DFT results

Calculations on Ag3Cu2 in P4/nmm with DFT (PBEsol) yield a lowest zone-center optical phonon frequency (negative if imaginary) of 43.44 cm^-1.